DFT results

Zr8C4ON3 (R-3m) | r²SCAN | shear modulus G 167 GPa | modulus of elasticity 407 GPa | lateral contraction ratio ν 0.22 | theoretical density 6.89 g/cm3 | bulk modulus (K) 239 GPa | universal elastic anisotropy index 0.04
MgZnPo2 (I-42d) | r2SCAN+rVV10 | minimum Zn–Po interatomic distance 2.73 Å | minimum Mg–Po interatomic distance 2.87 Å